Calculated properties

amorphous InGaZnO4 of low density (5.53 g/cm³), H atom (neighbours Ga at 1.63 Å (which has 4 O), In at 2.15 Å (5 O); nearest O at 2.49 and 2.53 Å) at an O vacancy holding two H (charge 0; as two H on metals; the missing O was bonded to 2 In, 1 Ga and 1 Zn; nearest metals Ga at 1.7 Å, Zn at 2.1 Å, In at 2.5 Å, In at 2.8 Å and Ga at 2.9 Å)
functional: LAK on r2SCAN geometries
remark: such values missed their lab check, which had only other elements; a learned potential made the glass
C_Q (e²qQ/h) of ²H: 0.077 MHz
electric-field-gradient (EFG) asymmetry η: 0.10